First-principles data

We ran optB86b-vdW on trigonal ZrSnPtS6 in P-31c, no. 163 (remark: doubtful: it includes the strain energy of another functional's geometry) and found that its formation energy is -0.85 eV/atom.
We ran optPBE-vdW on MgBi2Te4 in R-3m and found that its elastic constant C13 is 17.03 GPa, its elastic constant C33 is 31.76 GPa, its elastic constant C44 is 16.82 GPa and its Poisson's ratio (Hill average) is 0.252.
We ran DFT (PBEsol) on perovskite KZnF3 in Pm-3m (+2.4% biaxial strain in the (110) plane) and found that its energy relative to the unstrained cell is 5.360 meV/atom and its mean in-plane stress, positive in tension is 2.952 GPa.
When orthorhombic Cs2AuBi in Cmcm, no. 63 (+3% biaxial strain parallel to (001)) is calculated with DFT (PBEsol), the energy relative to the unstrained cell is 5.532 meV/atom and the mean in-plane stress, positive in tension is 0.676 GPa.
We ran SevenNet-0 (machine-learned potential) on tetragonal Ta2Ru4NiRh in P4/mmm, no. 123 and found that its volume is 14.5 Å³/atom.
When BiOF (matlockite (PbFCl) type, P4/nmm) is measured, the band gap is 3.6 eV. When rhombohedral BiOF in R-3m, no. 166 is calculated with DD-r2SCANH, the computed smallest direct gap is 4.932 eV.
We ran PET-OMAD-S (machine-learned potential) on orthorhombic B3Al4As6P in Imm2, no. 44 (remark: without LO-TO splitting) and found that its highest zone-center phonon is 630 cm-1.
When monoclinic Y2ZnSnO6 in C2/m, no. 12 (constrained to the Y2ZnPtO6 lattice) is calculated with HSE06 hybrid DFT, the mean distance to the nearest neighbour is 2.051 Å and the mean distance from the Sn site to its 6 nearest neighbours is 2.029 Å.
We ran TM on cubic Cr2Ir in Fd-3m, no. 227 (-0.5% biaxial strain parallel to (001)) and found that its density of states within about 0.2 eV of the Fermi level is 0.729 states/eV per atom, its energy relative to the unstrained cell is 0.984 meV/atom and its mean in-plane stress, positive in tension is -2.673 GPa.
We ran PBEsol+D3(BJ) on trigonal Au5In2Sn2 in P-3m1, no. 164 (at 2 GPa) and found that its volume is 19.9 Å³/atom.
When rhombohedral Ti2GeN in R-3m, no. 166 is calculated with r2SCAN-L, the density of states within about 0.2 eV of the Fermi level is 0.666 states/eV per atom and the mean Fermi velocity is 3.801 10⁵ m/s.
When WCrSi4C6 in P3m1 is calculated with DFT (PBEsol), the magnetic moment is 0.16 μB/atom.
When tetragonal Sm4SbSe3 in I4/mmm, no. 139 is calculated with HISS (remark: doubtful: the cells may be in different spin or electronic states, so their differences needn't come from the stated change), the largest spin moment on one atom is 5.847 μB.
When rhombohedral Pt in R-3m, no. 166 is calculated with DFT-LDA, the density of states within about 0.2 eV of the Fermi level is 1.798 states/eV per atom, the mean Fermi velocity is 3.582 10⁵ m/s and the energy relative to the fcc structure is 41.65 meV/atom.
When orthorhombic TaIr3 in Pmmn, no. 59 is calculated with PET-OMat-S (machine-learned potential), the elastic Debye temperature is 371.3 K.
As measured, SiO2 (amorphous) has an electron mass of 0.5 m_e (film, tunnelling effective mass, thermally grown thin oxide, Fowler-Nordheim tunnelling). We ran HSE06 hybrid DFT on high quartz (SiO2) and found that its electron effective mass is 0.52 m_e.
We ran DFT (PBEsol) on monoclinic PdCu2F5 in C2/m, no. 12 (constrained to the PdAg2F5 lattice) (remark: doubtful: the average over energy may be far from the value at the Fermi level itself, and can even change the other way) and found that its density of states within about 0.2 eV of the Fermi level is 0.472 states/eV per atom.
We ran HLE16 on monoclinic C5H4Br2OS2 in C2/c, no. 15 (at 2 GPa) and found that its hole mass (harmonic mean over directions) is 1.237 m_e.
We ran AM05 on rhombohedral CoAgSn6 in R-3, no. 148 and found that its formation energy is 0.02 eV/atom.
When orthorhombic Ti2Fe7 in Fmmm, no. 69 is calculated with r2SCAN meta-GGA (remark: doubtful), the volume is 12.9 Å³/atom.
We ran rev-vdW-DF2 on hexagonal HgP2 in P6_3/mmc, no. 194 and found that its computed band gap is 0.44 eV.
When triclinic W3FeS4 in P-1, no. 2 is calculated with GAM (remark: doubtful: it includes the strain energy of another functional's geometry), the formation energy is 0.02 eV/atom.
We ran DFT (PBEsol) on hexagonal SiAs2O7 in P6_3/m, no. 176 and found that its volume is 13.0 Å³/atom.
We ran r2SCAN+D3(BJ) on monoclinic ZnGeO3 in P2_1/m, no. 11 (remark: doubtful) and found that its hole mass (harmonic mean over directions) is 2.141 m_e.